First-principles data

When the reaction AlH(CH3)2* + TaI5* → AlH(CH3)2I* + TaI4* on Al-terminated Al3Ta(110) is calculated with harmonic transition-state theory on optB88-vdW//rev-vdW-DF2 (remark: the same calculation in rev-vdW-DF2 missed its lab check on barriers; only an estimate, as no saddle converged), the 200 °C forward rate constant per site at unit coverages, log10(k/s⁻¹) is 5.7, the 300 °C forward rate constant per site at unit coverages, log10(k/s⁻¹) is 6.9, the 400 °C forward rate constant per site at unit coverages, log10(k/s⁻¹) is 7.7 and the log10(k_rev/s⁻¹) at 300 °C, per site at unit coverages is -3.9.
We ran B2GP-PLYP-D3(BJ)//ωB97X-D3(BJ) on the gas-phase dissociative ionization e⁻ + Nb(NtBu)Cl3 → Nb(NtBu)Cl2 + Cl⁺ + 2 e⁻ (remark: not checked against measurements) and found that its thermodynamic threshold (T = 0 K) is 17.59 eV.
We ran B2GP-PLYP-D3(BJ)//ωB97X-D3(BJ) on the gas-phase ion-pair formation e⁻ + AuMe(PMe3) → AuMe⁻ + PMe3⁺ + e⁻ (remark: not checked against measurements) and found that its thermodynamic threshold (T = 0 K) is 9.23 eV.
We ran r2SCAN+rVV10 on a surface O atom (bonded to Si, and to Hf of the adsorbate; accepting an H bond from N; 0.1 Å above the adsorbate-free surface's top heavy atom) beside reacted Hf(NMe2)4 (turned into C8H25HfN4 (with H from the slab, on O)) on β-Si3N4(0001) slab terminated by 6.0 OH and 6.0 NH per square nanometer of surface (coverage 0.67 × 10¹⁴ cm⁻²) (remark: the surface is metastable, as it has a lower form; other products may be lower) and found that its length of the O–Si bond is 1.60 Å, its r(O_surf–Hf_ads) is 2.16 Å and its accepted H-bond length (H···acceptor, N donor) is 1.89 Å.
When a full inhibitor layer of ethanol (bound by EtOH + OH* → C2H5O* + H2O) on a-TiO2 (4.1 OH/nm²) (1.46 nm² surface unit cell, packing density 4.1 molecules/nm²) is calculated with HSE06-D3(BJ)//r2SCAN+rVV10 (remark: r2SCAN+rVV10 missed its lab check on layers' densities and losses; one patch of a glass that a learned potential made; sensitive to the site), the average energy change of the reaction per molecule is -0.17 eV and the reaction energy for returning the most weakly bound molecule to the layer is 0.08 eV.
When the dissociative (e,2e) ionization of gas-phase Rh(CO)(PH3) to PH3⁺ and neutral Rh(CO) is calculated with CCSD(T)//ωB97X-D3(BJ) (remark: not checked against measurements), the thermodynamic threshold (T = 0 K) is 11.27 eV.
When an isolated neutral Ne–Hf atom pair (lowest potential curve found, separated-atom asymptote set to zero) is calculated with scalar-relativistic LDA (remark: not checked against measurements; lacks spin-orbit coupling, which matters here), the pair interaction energy at an interatomic distance of 0.8 Å is 188.2 eV, the pair interaction energy at an interatomic distance of 0.9 Å is 115.7 eV, the pair interaction energy at an interatomic distance of 1 Å is 73.35 eV, the pair interaction energy at an interatomic distance of 1.1 Å is 46.95 eV, the pair interaction energy at an interatomic distance of 1.2 Å is 29.93 eV and the pair interaction energy at an interatomic distance of 1.3 Å is 18.94 eV.
When the splitting of the silicon model compound Si(SiH3)2F-SiH3 at the Si-Si bond by HF in water (associative attack at 1 molar etchant, with 3 more water molecules included explicitly) is calculated with ωB97M-V/C-PCM//B3LYP-D4 (remark: this method missed its lab check; in ωB97M-V/SMD it lies below a neighboring minimum, so is no barrier from that side), the activation free energy ΔG‡ from the isolated reactants to TS1 at 25 °C (H transfer with formation of the Si-F bond) is 47.0 kJ mol⁻¹.
We ran r2SCAN-D4//ωB97X-D3(BJ) on the gas-phase dissociative ionization e⁻ + TiCp(NH2) → Ti(NH2) + Cp⁺ + 2 e⁻ (remark: not checked against measurements) and found that its thermodynamic threshold (T = 0 K) is 12.44 eV.
We ran r2SCAN with semicore states on an O atom (bonded to 2 In, 1 Ga and 1 Zn at 1.97 to 2.21 Å) in amorphous In-Ga-Zn-O (In:Ga:Zn = 10:1:1) (quenched, defect-free, sample ID 2) (remark: such values missed their lab check; a learned potential made the glass) and found that its nuclear quadrupole coupling constant C_Q of ¹⁷O is -3.10 MHz.
We ran ωB97X-D3(BJ) on the transition state of the gas-phase oxidative addition WCp2 + CH4 → WH(CH3)Cp2 (singlet path, step 2 of 2) and found that its C-H internuclear distance for the bond broken in going from reactants to products is 1.30 Å, its carbon-hydrogen bond order from Mayer analysis for the bond that the reaction breaks is 0.51, its tungsten–carbon distance for the bond that the reaction forms is 2.44 Å, its W-C MBO (bond formed on reaction) is 0.46, its tungsten–hydrogen distance for the bond that the reaction forms is 1.79 Å and its W-H MBO (bond formed on reaction) is 0.44.
We ran r2SCAN+rVV10 on SiHCl3 on hydroxylated bixbyite Y2O3(111) with 3.1 bridging OH per nm² (molecularly adsorbed at 0.52 per nm²) (remark: at best metastable, as a reacted form is lower in r2SCAN+rVV10) and found that its net Bader charge of the adsorbate is -0.06 e and its vacuum energy level shift on adsorption is 0.65 eV.
We ran r2SCAN+rVV10 on the reaction Si-O + H2 → Si-H + H-O of one molecule with one Si-O bond in borophosphosilicate glass (Si28B6P4O75, B:P:Si = 3:2:14) (molecule alongside, prior to cleavage of one 1.6 Å bond chosen for its low-lying saddle point, between the attacked Si (bonded to 4 O) and the leaving O (bonded to 2 Si, angle at O 149°)) (remark: the glass is a bond-switching model) and found that its Bader charge on the attacked Si atom is 3.26 e, its Bader charge on the leaving O atom is -1.62 e, its Bader charge of the molecule-derived attacking H is -0.05 e and its Bader charge on the transferred H atom is 0.05 e.
We ran ωB97X-D3(BJ) on gaseous TiH2Cl⁻ (triplet, anion of: chlorodihydridotitanium) and found that its q_Hirshfeld(Ti) is -0.03 e, its Hirshfeld charge per H atom is -0.28 e, its q_Hirshfeld(Cl) is -0.41 e, its Hirshfeld Nα − Nβ for the Ti atom is 1.94, its integrated spin density on each H atom (Hirshfeld partitioning) is 0.02 and its Hirshfeld Nα − Nβ for the Cl atom is 0.03.
When an O atom (bonded to 3 In; 3.02 Å from the defect) at an O vacancy holding one H (charge +1; as H on metal; the missing O was bonded to 3 In and 1 Zn; nearest metals Zn at 1.9 Å, In at 2.1 Å, In at 2.2 Å, In at 2.4 Å and In at 3.6 Å) in amorphous In-Ga-Zn oxide (In:Ga:Zn = 4:1:1) is calculated with HSE06 on r2SCAN geometries (remark: such values missed their lab check; a learned potential made the glass), the nuclear quadrupole coupling constant C_Q of ¹⁷O is 2.29 MHz.
We ran r2SCAN+rVV10 on a top Co atom (originally bonded to 5 Cl) carrying 2 C2H5 (the surface has 2 Cl fewer) on (10-14) surface of CoCl2 (A = 1.49 nm² per surface cell) (remark: its electronic state is in doubt) and found that its Co Bader charge is 0.98 e, its total Bader charge on the ligands is -0.29 e, its outward movement of the Co atom is 0.08 Å, its shortest Co–surface bond length is 2.42 Å and its residual coordination number of the Co atom to the surface is 3.
We ran r2SCAN+SOC + Boltzmann transport with a constant mean free path on B2 PdCu [Pm-3m] (r2SCAN structure) (remark: the same calculation in r2SCAN missed its lab check; the mean Hall coefficient's sign depends on the scattering that is assumed) and found that its ordinary low-field Hall coefficient RH at 295 K (negative for electrons) is 1.29 ×10⁻¹⁰ m³/C.
When an In atom (bonded to 5 O and 1 H; to 6 O without the defect; 1.92 Å from the defect) at an O vacancy holding one H (charge +1; as H on metal; the missing O was bonded to 1 In, 1 Ga and 2 Zn; nearest metals Zn at 1.6 Å, In at 2.2 Å, Zn at 2.6 Å, Ga at 3.1 Å and In at 3.4 Å) in amorphous InGaZnO4 cooled from the melt at 270 K/ps is calculated with r2SCAN (remark: not checked against measurements; a learned potential made the glass; includes a lasting rearrangement of the glass; without the cell's charged background, about 0.2 eV higher per unit of positive charge; with the core hole its sign may differ), the In 1s XPS binding energy shift (initial-state approximation) referenced to the mean of all In sites in the defect-free film is 0.15 eV and the initial-state indium 1s core-electron binding energy minus that of the same atom without the defect is 0.28 eV.
When Mg_Ga in zinc-blende GaP [F-43m] (charge state -1, free-carrier scattering neglected) is calculated with PBEsol (partly with r2SCAN force constants) + T-matrix and Boltzmann transport (remark: the same calculation in r2SCAN missed its lab check on dopants that give free carriers; the defect's scattering is probably a little low), the n_defect for a 10% reduction in κL at room temperature is 8.9e+18 per cm³ and the n_defect for a 50% reduction in κL at room temperature is 1.3e+20 per cm³.
We ran optB88-vdW//rev-vdW-DF2 on Al(N(CH3)3) adsorbed on Al/Ir-terminated IrAl(110) (remark: the same calculation in rev-vdW-DF2 missed its lab check) and found that its formation energy referenced to solid Al and gas-phase CH4, NH3 and H2 is 0.09 eV.
When (3-aminopropyl)triethoxysilane adsorbed on pristine TiN(100) (slab cell with a surface area of 1.16 nm²) is calculated with r2SCAN+rVV10 (remark: crowded by its periodic images), the d_min(Si_molecule–N_surface) is 1.77 Å, the d_min(O_molecule–Ti_surface) is 2.08 Å, the d_min(N_molecule–Ti_surface) is 2.37 Å, the maximum relative elongation of the molecule's Si–O bonds on adsorption is 13 % and the adsorbate net charge from Bader analysis is -0.06 e.
When an isolated neutral S–Sc atom pair (lowest state identified, spin-unrestricted SCF) is calculated with scalar-relativistic CCSD(T) (remark: unlike r2SCAN's), the N↑ − N↓ at 1.2 Å separation is 1.
When a free-standing (100) film of 6 cation layers cut from non-polar orthorhombic (Pbcn) ZrO2 (indexed on a 5.0 × 5.6 × 5.2 Å cell, with 1 H2O taken up on each face per 29 Å² cell) is calculated with LDA on r2SCAN+rVV10 geometries (remark: not checked against measurements; the Pbcn crystal isn't quite a minimum; sensitive to the arrangement of H), the absolute value of the vacuum-level discontinuity across the film is 0.00 eV.
We ran HSE06 on r2SCAN geometries on the (11-20) IDB* in hexagonal GaAs [P6_3mc] (image separation of 30 Å) (remark: not checked against measurements; a shift away from the gap comes only from the repetition) and found that its computed band-gap shrinkage is -0.043 eV, its valence-band offset relative to the perfect crystal (positive when the edge is higher) is -0.016 eV and its conduction band minimum relative to that of the pristine bulk is 0.027 eV.
When gaseous VO(NH2)⁺ (doublet, cation of: amidooxovanadium) is calculated with ωB97X-D3(BJ), the zero-point energy correction is 0.783 eV, the minimum harmonic frequency ω_min is 258 cm⁻¹ and the highest vibrational frequency in the harmonic approximation is 3591 cm⁻¹.
When wurtzite GaN with Be on 16.7% of the cation sites and Si on 16.7% of the cation sites (stress-free, one quasi-random Ga32Be8Si8N48 cell) is calculated with r2SCAN+rVV10 (remark: not checked against measurements), the kt2 (electromechanical coupling) is 1.0 %.
When the surface reaction SiClI* → SiCl* + I* on the Ni-terminated δ-Ni2Si(100) surface (axes b < a < c) is calculated with r2SCAN+rVV10//rev-vdW-DF2 (remark: the same calculation in rev-vdW-DF2 missed its lab check; an adsorbate has partly split; the saddle has no imaginary mode on a rigid slab), the forward activation barrier from the adsorbed reactant is 0.53 eV.
When the elementary step Al(CH3)3* + * → Al(CH3)2* + CH3* on Al-terminated Al3Ti(110) is calculated with harmonic transition-state theory on optB88-vdW//rev-vdW-DF2 (remark: the same calculation in rev-vdW-DF2 missed its lab check on barriers; no saddle, as the path falls straight to the products; further bonds break past the saddle), the log10 of the forward rate constant in s⁻¹ at 200 °C is 13.0, the log10 of the forward rate constant in s⁻¹ at 300 °C is 13.1, the log10 of the forward rate constant in s⁻¹ at 400 °C is 13.1, the log10(k_rev/s⁻¹) at 300 °C, per site at unit coverages is 10.1 and the log10 γ at 300 °C, γ = reaction probability per gas-surface collision is 0.0.
When polar orthorhombic ZrO2 (space group 29) with cation-site Mg at 9.38% and compensating O vacancies on 4.69% of the O sublattice (at zero stress, single quasirandom Zr29Mg3O61 supercell without domain walls, tensor axes: 1 long axis, 3 along P (P = 0 in fluorite)) is calculated with HSE06 (remark: not checked against measurements; a more distorted form of the stress-free polar phase is lower), the C44 is 64 GPa, the C55 is 62 GPa and the C66 is 79 GPa.
We ran HSE06 + Boltzmann transport with a constant mean free path on orthorhombic CaAg [Cmcm] (at the r2SCAN equilibrium geometry, lattice constants ordered a < c < b) (remark: the same calculation in r2SCAN missed its lab check; a component's sign depends on the scattering that is assumed) and found that its ordinary Hall coefficient for B ∥ a and ωcτ ≪ 1 at 295 K (RH < 0 for electrons) is 1.04 ×10⁻¹⁰ m³/C, its ordinary low-field Hall coefficient RH for B ∥ b at 295 K (negative for electrons) is -1.46 ×10⁻¹⁰ m³/C, its normal Hall coefficient at 295 K in a weak magnetic field parallel to c (negative for n-type conduction) is -1.93 ×10⁻¹⁰ m³/C and its ordinary Hall coefficient R0 in the weak-field limit at 295 K, averaged over directions (negative for electron-like carriers) is -0.785 ×10⁻¹⁰ m³/C.
We ran ωB97X-D3(BJ) on the exchange reaction MoOF4(g) + SiH2Cl2(g) → MoH(O)F3(g) + SiHCl2F(g) and found that its reacting Mo-F bond length in reactant 1 is 1.84 Å, its Mayer bond order of the reacting Mo-F bond in the first reactant is 0.90, its first reactant's Hirshfeld charge on molybdenum is 1.13 e, its Si–H bond length (reacting bond, second reactant) is 1.47 Å, its Mayer bond order of the reacting Si-H bond in the second reactant is 0.94 and its Si Hirshfeld charge (reactant 2) is 0.35 e.
When the reaction HF(g) → F(surface) + 1/2 H2(g) on initially bare GaN(10-10), after adsorbing 2.0 F per nm² (0.99 nm² cell) is calculated with HSE06//r2SCAN+rVV10 (remark: not checked against measurements), the mean ΔE_rxn from zero up to this coverage is 0.02 eV.